First-principles data

hexagonal gadolinium sesquioxide by MACE-MPA-0 (machine-learned potential) -> energy relative to the Ia-3 phase 52.74 meV/atom
In2O3 (diindium trioxide) (P-3m1) by DFT (PBEsol) -> energy relative to the Ia-3 phase 157.1 meV/atom
La2O3 (Pbcn) by DFT (PBE) -> energy relative to the Ia-3 phase 64.80 meV/atom
open-framework elemental silicon (Si24) (Cmcm) by r2SCAN+rVV10 -> energy relative to the Ia-3 phase -52.49 meV/atom
hexagonal lutetium sesquioxide by SevenNet-l3i5 (machine-learned potential) -> energy relative to the Ia-3 phase 93.13 meV/atom